Relaxed structures from a DFT study of F on O's site next to Ti on Hf's site in HfZrO4 (Pc)

They can include metastable forms and reference structures, such as a clean host or a free molecule. Learned potentials proposed many of the starting structures, and made any amorphous part.

A periodic cell (FHf23O95TiZr24, charge -1, net moment 2 μB), relaxed in DD-r2SCAN (20.5% exact exchange):
144
Lattice="-5.2573 -10.0683 5.0593 -5.2122 5.0342 -10.1186 5.2723 -5.0342 -10.1186" pbc="T T T"
Zr -0.095 -1.137 -17.667
O -1.387 0.144 -16.475
O -1.351 -4.855 -16.435
O -0.664 -2.195 -15.88
Hf -2.394 -6.213 -15.174
Hf 0.219 -3.863 -15.159
Hf -2.382 -1.142 -15.175
O -3.789 -5.216 -13.924
O -1.169 -4.858 -13.916
O -3.815 -0.199 -13.921
O -1.239 0.165 -13.879
O -4.519 -7.872 -13.405
O -1.881 -7.205 -13.38
O -4.522 -2.879 -13.363
O -1.89 -2.188 -13.37
O 0.711 -2.901 -13.335
Zr -5.333 -6.169 -12.717
Zr -0.125 -1.148 -12.665
Zr -2.724 1.16 -12.664
Zr -2.782 -8.881 -12.596
Zr -0.126 -6.222 -12.639
Zr 2.489 -3.852 -12.644
Zr -2.735 -3.847 -12.637
O -3.881 -10.363 -11.402
O -1.327 -9.854 -11.37
O -4.026 -5.215 -11.382
O 1.25 -5.222 -11.37
O -1.383 -4.857 -11.374
O 3.875 -4.849 -11.381
O -3.979 -0.189 -11.373
O -1.36 0.197 -11.355
O -3.302 -7.84 -10.891
F -5.931 -7.207 -10.837
O -0.663 -7.204 -10.811
O -3.308 -2.855 -10.818
O 1.946 -2.861 -10.805
O -5.935 -2.197 -10.836
O -0.691 -2.183 -10.819
O -3.3 2.185 -10.823
Hf -2.431 -11.219 -10.116
Hf 0.206 -8.902 -10.114
Hf -2.432 -6.233 -10.118
Hf 2.825 -6.205 -10.113
Hf -5.046 -3.867 -10.112
Hf 0.197 -3.862 -10.117
Hf -2.411 -1.168 -10.111
Hf -5.024 1.182 -10.106
Ti -4.972 -8.99 -10.037
O -1.184 -9.885 -8.858
O -3.808 -5.228 -8.863
O 1.437 -5.23 -8.857
O -6.432 -4.853 -8.869
O -1.181 -4.836 -8.852
O 4.056 -4.833 -8.872
O -3.797 -0.183 -8.851
O -6.414 0.182 -8.86
O -3.79 -10.345 -8.785
O -1.177 0.186 -8.845
O -1.89 -12.25 -8.291
O 0.713 -7.91 -8.296
O -7.149 -7.19 -8.325
O -1.899 -7.2 -8.309
O 3.342 -7.201 -8.323
O -4.533 -2.877 -8.308
O 0.713 -2.87 -8.304
O -7.146 -2.16 -8.308
O -1.914 -2.159 -8.294
O -4.528 2.169 -8.29
O -4.503 -7.908 -8.203
Zr -0.143 -11.241 -7.578
Zr -2.785 -8.897 -7.587
Zr 2.495 -8.877 -7.58
Zr -5.375 -6.24 -7.578
Zr -0.139 -6.208 -7.592
Zr -2.759 -3.865 -7.588
Zr 2.499 -3.869 -7.589
Zr -7.994 -3.844 -7.578
Zr -5.372 -1.175 -7.584
Zr -0.137 -1.181 -7.581
Zr -2.763 1.19 -7.566
O -4.008 -10.263 -6.278
O 1.241 -10.251 -6.315
O -1.382 -9.879 -6.313
O -9.245 -5.222 -6.326
O -4.002 -5.227 -6.313
O 1.225 -5.202 -6.319
O -6.629 -4.843 -6.314
O -1.388 -4.844 -6.315
O -4.008 -0.199 -6.311
O -1.388 0.183 -6.311
O -0.7 -12.235 -5.752
O 1.922 -7.876 -5.773
O -0.697 -7.199 -5.763
O -3.321 -2.86 -5.765
O -8.565 -2.848 -5.786
O 1.955 -2.843 -5.761
O -5.941 -2.189 -5.775
O -0.693 -2.18 -5.763
O -3.302 -7.904 -5.714
O -5.94 -7.204 -5.742
O -3.295 2.135 -5.716
Hf 0.185 -13.934 -5.069
Hf -2.441 -11.234 -5.051
Hf 0.195 -8.878 -5.078
Hf -2.437 -6.204 -5.054
Hf -5.061 -3.872 -5.053
Hf 0.187 -3.867 -5.059
Hf -2.439 -1.173 -5.057
Hf -5.052 -8.893 -5.043
Hf -7.683 -6.195 -5.046
O -3.809 -10.253 -3.771
O -1.189 -9.862 -3.808
O -9.079 -5.196 -3.814
O -3.819 -5.224 -3.796
O -6.44 -4.854 -3.799
O -1.2 -4.841 -3.799
O -3.819 -0.207 -3.792
O -1.197 0.177 -3.798
O 0.712 -2.865 -3.261
O -1.909 -12.213 -3.212
O -4.549 -7.91 -3.217
O -7.172 -7.191 -3.235
O -1.928 -7.186 -3.231
O -4.542 -2.882 -3.242
O -1.922 -2.169 -3.247
Zr -2.774 -8.88 -2.51
Zr -5.401 -6.198 -2.524
Zr -0.146 -6.21 -2.528
Zr -2.769 -3.86 -2.523
Zr -0.158 -1.186 -2.521
O -1.413 -9.942 -1.258
O -4 -5.232 -1.254
O -1.384 -4.847 -1.255
O -4.041 -10.246 -1.237
O -3.329 -7.899 -0.686
O -5.959 -7.205 -0.711
O -3.329 -2.858 -0.709
O -0.713 -2.183 -0.716
Hf -2.52 -11.204 0.036
Hf -5.096 -8.877 0.009
Hf -2.444 -6.198 0.004
O -3.844 -10.246 1.266
O -3.826 -5.218 1.263
O -4.559 -7.904 1.818

A periodic cell (FHf23O95TiZr24, charge +1), relaxed in r2SCAN:
144
Lattice="-5.2808 -10.1022 5.078 -5.2348 5.0511 -10.1561 5.2962 -5.0511 -10.1561" pbc="T T T"
Zr -0.09 -1.165 -17.754
O -1.358 -4.859 -16.482
O -1.36 0.195 -16.485
O -0.668 -2.174 -15.946
Hf -2.419 -6.221 -15.23
Hf 0.226 -3.854 -15.247
Hf -2.417 -1.173 -15.229
O -3.788 -5.24 -13.956
O -1.16 -4.828 -13.955
O -3.795 -0.183 -13.968
O -1.151 0.194 -13.972
O -4.518 -7.931 -13.396
O -1.874 -7.212 -13.414
O -4.531 -2.881 -13.423
O 0.738 -2.879 -13.43
O -1.911 -2.168 -13.415
Zr -0.102 -6.188 -12.764
Zr -2.73 -8.9 -12.7
Zr -5.381 -6.226 -12.683
Zr -2.756 -3.881 -12.651
Zr 2.512 -3.864 -12.681
Zr -0.121 -1.19 -12.696
Zr -2.757 1.182 -12.684
O -3.987 -10.198 -11.397
O -1.346 -9.859 -11.388
O 1.21 -5.252 -11.417
O -4.055 -5.205 -11.409
O -1.462 -5.044 -11.366
O 3.872 -4.873 -11.404
O -4.009 -0.191 -11.41
O -1.374 0.176 -11.413
F -0.633 -7.288 -10.851
O -5.94 -7.238 -10.852
O -3.329 -2.861 -10.852
O 1.933 -2.872 -10.862
O -5.954 -2.196 -10.879
O -0.721 -2.249 -10.906
O -3.326 2.19 -10.861
O -3.232 -7.737 -10.817
Hf -5.08 -3.877 -10.157
Hf -2.433 -1.174 -10.157
Hf -2.417 -11.263 -10.146
Hf 0.269 -9.043 -10.11
Hf -5.063 -8.902 -10.123
Ti -2.539 -6.181 -10.078
Hf 2.836 -6.24 -10.147
Hf 0.184 -3.895 -10.141
Hf -5.065 1.172 -10.15
O -3.789 -10.271 -8.881
O -1.16 -9.932 -8.863
O -3.781 -5.282 -8.936
O 1.444 -5.249 -8.894
O -6.436 -4.876 -8.878
O -1.205 -4.868 -8.896
O 4.089 -4.868 -8.882
O -3.815 -0.196 -8.887
O -6.441 0.181 -8.88
O -1.18 0.189 -8.893
O -1.929 -7.207 -8.464
O 0.716 -7.936 -8.357
O -1.921 -12.279 -8.339
O -4.554 -7.941 -8.311
O -7.189 -7.226 -8.334
O 3.356 -7.216 -8.333
O -4.55 -2.913 -8.328
O 0.704 -2.889 -8.348
O -7.172 -2.179 -8.336
O -1.919 -2.164 -8.34
O -4.552 2.177 -8.337
Zr -0.138 -11.311 -7.579
Zr -2.75 -8.902 -7.609
Zr 2.51 -8.908 -7.598
Zr -5.415 -6.249 -7.595
Zr -0.146 -6.233 -7.632
Zr -8.033 -3.873 -7.608
Zr -2.755 -3.866 -7.623
Zr 2.497 -3.873 -7.612
Zr -5.39 -1.192 -7.606
Zr -0.131 -1.18 -7.612
Zr -2.769 1.184 -7.62
O -4.026 -5.234 -6.356
O -4.029 -10.298 -6.332
O 1.239 -10.286 -6.328
O -1.403 -9.928 -6.324
O -9.299 -5.238 -6.323
O 1.231 -5.243 -6.34
O -6.663 -4.861 -6.322
O -1.394 -4.87 -6.34
O -4.018 -0.173 -6.335
O -1.391 0.2 -6.335
O -0.712 -12.307 -5.776
O -3.344 -7.902 -5.803
O 1.925 -7.905 -5.794
O -0.732 -7.27 -5.841
O -5.98 -7.243 -5.781
O -8.605 -2.852 -5.781
O -3.337 -2.857 -5.789
O 1.928 -2.86 -5.792
O -5.964 -2.179 -5.773
O -0.708 -2.192 -5.792
O -3.344 2.228 -5.804
Hf 0.189 -13.985 -5.061
Hf -2.456 -11.285 -5.067
Hf -5.076 -8.934 -5.083
Hf 0.186 -8.927 -5.071
Hf -7.718 -6.226 -5.069
Hf -2.447 -6.223 -5.078
Hf -5.075 -3.874 -5.08
Hf 0.19 -3.876 -5.081
Hf -2.436 -1.174 -5.084
O -3.831 -10.289 -3.808
O -1.194 -9.915 -3.806
O -9.087 -5.233 -3.796
O -3.832 -5.229 -3.817
O -6.467 -4.852 -3.801
O -1.195 -4.865 -3.817
O -3.839 -0.19 -3.816
O -1.199 0.188 -3.808
O -1.936 -12.275 -3.251
O -4.564 -7.928 -3.267
O -7.198 -7.209 -3.251
O -1.929 -7.222 -3.274
O 0.694 -2.883 -3.26
O -1.941 -2.167 -3.262
O -4.575 -2.877 -3.245
Zr -2.781 -8.92 -2.534
Zr -5.415 -6.24 -2.544
Zr -0.143 -6.23 -2.544
Zr -2.777 -3.865 -2.537
Zr -0.154 -1.184 -2.532
O -4.048 -10.29 -1.253
O -4.01 -5.277 -1.255
O -1.402 -4.862 -1.257
O -1.427 -9.918 -1.25
O -3.349 -7.921 -0.701
O -5.978 -7.222 -0.705
O -3.382 -2.868 -0.704
O -0.734 -2.202 -0.712
Hf -2.467 -11.278 0.005
Hf -5.094 -8.925 0.004
Hf -2.434 -6.245 -0.001
O -3.843 -10.292 1.272
O -3.834 -5.251 1.27
O -4.582 -7.939 1.826

A periodic cell (FHf23O95TiZr24, net moment 1 μB), relaxed in r2SCAN:
144
Lattice="-5.2808 -10.1022 5.078 -5.2348 5.0511 -10.1561 5.2962 -5.0511 -10.1561" pbc="T T T"
Zr -0.103 -1.176 -17.775
O -1.363 -4.862 -16.488
O -1.363 0.192 -16.491
O -0.675 -2.181 -15.947
Hf 0.231 -3.852 -15.251
Hf -2.417 -6.226 -15.224
Hf -2.415 -1.172 -15.235
O -1.156 -4.842 -13.975
O -3.795 -0.189 -13.967
O -1.159 0.191 -13.969
O -3.785 -5.236 -13.945
O -4.532 -7.932 -13.413
O -1.883 -7.205 -13.381
O -4.53 -2.884 -13.404
O 0.729 -2.887 -13.416
O -1.907 -2.168 -13.417
Zr -0.086 -6.189 -12.766
Zr -2.735 -8.93 -12.692
Zr -5.386 -6.238 -12.688
Zr -2.748 -3.863 -12.672
Zr 2.522 -3.856 -12.685
Zr -0.115 -1.182 -12.695
Zr -2.75 1.181 -12.688
O -4.01 -10.273 -11.415
O -1.374 -9.923 -11.431
O -4.032 -5.231 -11.392
O 1.228 -5.247 -11.418
O -1.386 -4.959 -11.411
O 3.874 -4.875 -11.411
O -4.002 -0.197 -11.411
O -1.37 0.181 -11.412
O -3.283 -7.9 -10.859
O -5.945 -7.241 -10.86
O 1.941 -2.867 -10.858
O -5.956 -2.184 -10.866
O -0.705 -2.222 -10.886
O -3.322 2.188 -10.864
F -0.668 -7.297 -10.838
O -3.316 -2.873 -10.848
Hf -2.4 -11.245 -10.159
Hf -5.056 -8.927 -10.153
Hf 2.823 -6.252 -10.157
Hf -2.427 -1.171 -10.153
Hf -5.059 1.17 -10.153
Hf -2.505 -6.195 -10.111
Hf -5.085 -3.86 -10.147
Hf 0.201 -3.884 -10.15
Ti 0.322 -9.023 -10.045
O -3.812 -10.291 -8.89
O -1.179 -9.91 -8.879
O 1.445 -5.253 -8.891
O -3.822 -5.229 -8.876
O -6.448 -4.867 -8.883
O -1.184 -4.873 -8.894
O 4.082 -4.86 -8.887
O -3.81 -0.189 -8.886
O -6.45 0.189 -8.888
O -1.175 0.183 -8.892
O 0.713 -7.961 -8.362
O -1.919 -12.272 -8.336
O -4.537 -7.923 -8.349
O -7.184 -7.224 -8.336
O -1.915 -7.214 -8.35
O 3.343 -7.221 -8.338
O -4.556 -2.882 -8.327
O 0.71 -2.888 -8.344
O -7.18 -2.173 -8.331
O -1.916 -2.168 -8.338
O -4.555 2.166 -8.334
Zr -0.139 -11.274 -7.62
Zr -2.748 -8.929 -7.624
Zr 2.493 -8.924 -7.614
Zr -0.131 -6.257 -7.613
Zr -5.409 -6.241 -7.602
Zr -8.04 -3.867 -7.611
Zr -2.762 -3.854 -7.598
Zr 2.496 -3.875 -7.617
Zr -5.402 -1.178 -7.607
Zr -0.128 -1.18 -7.613
Zr -2.76 1.194 -7.611
O -4.021 -10.295 -6.333
O 1.24 -10.292 -6.313
O -1.389 -9.915 -6.326
O -9.297 -5.239 -6.33
O -4.026 -5.241 -6.328
O 1.239 -5.242 -6.336
O -6.66 -4.863 -6.332
O -1.391 -4.869 -6.337
O -4.021 -0.181 -6.333
O -1.388 0.186 -6.336
O -0.71 -12.3 -5.782
O -3.333 -7.909 -5.787
O 1.923 -7.904 -5.793
O -5.973 -7.248 -5.793
O -0.705 -7.248 -5.789
O -8.596 -2.863 -5.772
O -3.336 -2.857 -5.79
O 1.929 -2.862 -5.788
O -5.967 -2.182 -5.77
O -0.706 -2.197 -5.791
O -3.332 2.209 -5.791
Hf 0.185 -13.979 -5.072
Hf -2.44 -11.279 -5.073
Hf -5.066 -8.922 -5.07
Hf 0.192 -8.928 -5.065
Hf -7.71 -6.227 -5.072
Hf -2.447 -6.221 -5.069
Hf -5.079 -3.878 -5.077
Hf 0.187 -3.882 -5.075
Hf -2.434 -1.175 -5.079
O -3.826 -10.292 -3.807
O -1.192 -9.917 -3.805
O -9.095 -5.246 -3.809
O -3.832 -5.229 -3.796
O -6.462 -4.856 -3.817
O -1.194 -4.864 -3.813
O -3.831 -0.187 -3.816
O -1.199 0.187 -3.811
O -1.938 -12.27 -3.251
O -4.567 -7.928 -3.253
O -7.194 -7.217 -3.264
O -1.931 -7.219 -3.258
O -4.575 -2.866 -3.271
O 0.697 -2.888 -3.256
O -1.938 -2.166 -3.259
Zr -2.787 -8.914 -2.53
Zr -5.41 -6.205 -2.507
Zr -0.152 -6.225 -2.539
Zr -2.804 -3.855 -2.501
Zr -0.154 -1.187 -2.532
O -4.042 -10.293 -1.253
O -1.415 -9.913 -1.251
O -1.396 -4.857 -1.255
O -4.018 -5.249 -1.226
O -3.345 -7.919 -0.695
O -5.981 -7.249 -0.703
O -3.386 -2.848 -0.727
O -0.723 -2.198 -0.706
Hf -2.462 -11.279 0.002
Hf -5.09 -8.927 0.009
Hf -2.465 -6.218 0.002
O -3.844 -10.301 1.271
O -3.844 -5.284 1.307
O -4.59 -7.949 1.833

A periodic cell (FHf23O95TiZr24, charge -1, net moment 2 μB), relaxed in r2SCAN:
144
Lattice="-5.2808 -10.1022 5.078 -5.2348 5.0511 -10.1561 5.2962 -5.0511 -10.1561" pbc="T T T"
Zr -0.094 -1.139 -17.735
O -1.36 -4.871 -16.492
O -1.38 0.158 -16.526
O -0.668 -2.205 -15.939
Hf -2.403 -6.233 -15.231
Hf 0.223 -3.875 -15.217
Hf -2.389 -1.142 -15.236
O -3.8 -5.234 -13.975
O -1.17 -4.871 -13.968
O -3.824 -0.202 -13.972
O -1.232 0.189 -13.942
O -4.544 -7.898 -13.456
O -1.896 -7.225 -13.426
O -4.544 -2.889 -13.413
O 0.71 -2.915 -13.385
O -1.903 -2.187 -13.425
Zr -5.356 -6.188 -12.766
Zr -0.126 -6.243 -12.689
Zr -2.744 -3.857 -12.687
Zr 2.499 -3.864 -12.693
Zr -0.127 -1.149 -12.717
Zr -2.736 1.165 -12.71
Zr -2.798 -8.908 -12.639
O -3.901 -10.402 -11.423
O -1.335 -9.889 -11.41
O -4.044 -5.237 -11.42
O 1.251 -5.24 -11.408
O -1.392 -4.873 -11.413
O 3.888 -4.864 -11.418
O -4.001 -0.19 -11.411
O -1.37 0.197 -11.395
O -3.328 -7.877 -10.913
F -5.949 -7.255 -10.866
O -0.673 -7.235 -10.852
O -3.323 -2.862 -10.857
O -5.963 -2.211 -10.877
O -0.695 -2.193 -10.859
O -3.316 2.196 -10.859
O 1.954 -2.867 -10.843
Hf -2.434 -11.258 -10.155
Hf 0.208 -8.932 -10.155
Hf -2.442 -6.254 -10.159
Hf 2.838 -6.225 -10.153
Hf -5.065 -3.882 -10.151
Hf 0.199 -3.873 -10.157
Hf -2.42 -1.173 -10.15
Ti -4.972 -9.038 -10.069
Hf -5.044 1.187 -10.144
O -1.185 -9.916 -8.891
O -3.819 -5.25 -8.894
O 1.449 -5.249 -8.889
O -6.453 -4.869 -8.899
O -1.182 -4.85 -8.886
O 4.079 -4.846 -8.903
O -3.808 -0.186 -8.882
O -6.438 0.185 -8.892
O -1.177 0.188 -8.879
O -3.812 -10.385 -8.82
O -7.187 -7.21 -8.353
O 3.353 -7.221 -8.352
O -1.903 -12.287 -8.32
O -4.532 -7.945 -8.273
O 0.713 -7.938 -8.33
O -1.91 -7.219 -8.341
O -4.556 -2.888 -8.34
O 0.713 -2.882 -8.335
O -7.181 -2.166 -8.34
O -1.925 -2.165 -8.325
O -4.552 2.176 -8.321
Zr -0.141 -11.278 -7.607
Zr -2.796 -8.923 -7.622
Zr 2.508 -8.906 -7.61
Zr -5.397 -6.266 -7.611
Zr -0.137 -6.228 -7.624
Zr -8.027 -3.857 -7.607
Zr -2.77 -3.878 -7.619
Zr 2.514 -3.88 -7.62
Zr -5.394 -1.178 -7.613
Zr -0.136 -1.185 -7.611
Zr -2.774 1.194 -7.595
O -4.027 -10.297 -6.299
O 1.244 -10.285 -6.335
O -1.39 -9.91 -6.334
O -9.29 -5.24 -6.343
O -4.023 -5.245 -6.334
O 1.234 -5.22 -6.34
O -6.661 -4.86 -6.334
O -1.395 -4.859 -6.336
O -4.028 -0.201 -6.33
O -1.397 0.183 -6.331
O -0.704 -12.278 -5.772
O 1.93 -7.897 -5.793
O -5.968 -7.235 -5.767
O -0.701 -7.225 -5.784
O -8.603 -2.855 -5.805
O -3.335 -2.867 -5.784
O 1.965 -2.851 -5.78
O -5.968 -2.199 -5.794
O -0.696 -2.191 -5.782
O -3.325 -7.919 -5.749
O -3.309 2.144 -5.736
Hf 0.186 -13.979 -5.089
Hf -2.45 -11.27 -5.074
Hf -5.073 -8.924 -5.064
Hf 0.198 -8.906 -5.099
Hf -7.716 -6.214 -5.066
Hf -2.446 -6.224 -5.077
Hf -5.083 -3.886 -5.075
Hf 0.191 -3.88 -5.08
Hf -2.449 -1.177 -5.077
O -3.82 -10.289 -3.785
O -1.191 -9.89 -3.821
O -9.115 -5.215 -3.821
O -3.831 -5.244 -3.81
O -6.464 -4.869 -3.814
O -1.199 -4.855 -3.813
O -3.831 -0.211 -3.805
O -1.198 0.181 -3.811
O -4.567 -2.895 -3.255
O 0.71 -2.876 -3.273
O -1.934 -2.173 -3.258
O -1.921 -12.251 -3.225
O -4.569 -7.938 -3.234
O -7.206 -7.214 -3.249
O -1.94 -7.209 -3.247
Zr -2.784 -8.911 -2.52
Zr -5.423 -6.218 -2.538
Zr -0.146 -6.231 -2.54
Zr -2.781 -3.873 -2.535
Zr -0.158 -1.19 -2.531
O -1.421 -9.983 -1.258
O -4.021 -5.251 -1.255
O -1.394 -4.864 -1.256
O -4.062 -10.281 -1.238
O -3.344 -7.924 -0.687
O -5.985 -7.234 -0.713
O -3.347 -2.864 -0.71
O -0.718 -2.193 -0.716
Hf -2.53 -11.244 0.037
Hf -5.117 -8.909 0.008
Hf -2.454 -6.219 0.002
O -3.856 -10.282 1.272
O -3.838 -5.238 1.268
O -4.584 -7.933 1.824
